Computed values

| Crystal | Space group | Theory | Result |
|---|---|---|---|
| Mg₃Rh₃Zn | Cmmm | DFT-r2SCAN | spectral width of the indefinite-permittivity range 0.00 eV; mean interband ε″ (800–2500 nm) 19 |
| La₂Pd₃CuSn₄ | P4̄m2 | DFT-r2SCAN | mean Bader effective charge QB of La 1.59 e; mean Bader effective charge QB of Pd -0.99 e; mean Bader effective charge QB of Cu -0.32 e; mean Bader effective charge QB of Sn 0.03 e |
| Ba₅Se₄Br | Immm | r²SCAN+rVV10 | real permittivity ε′ at 633 nm 3.1; imaginary permittivity ε″ at 633 nm 0.12 |
| Ca₂Ag₃InGe₄ | P4̄m2 | DFT-r2SCAN | electronic DOS at the Fermi energy 0.25 per eV per atom |
| C₆H₈ClNO | P2₁/c | r²SCAN+rVV10 | electron m* at 4° relative to the a axis 11 m_e |
| Sc₇Ag₂Te₂ | Imm2 | DFT-r2SCAN | N(EF) with SOC 0.76 per eV per atom |
| Fr₂CmO₃ | Cmc2₁ | DFT-r2SCAN | formation energy from the elements -2.1 eV atom⁻¹ |
| Sn₂MoO₆ | P4₂/mnm | r²SCAN+U | mean combined spin moment of each Mo atom and the polarization it induces 2 Bohr magnetons |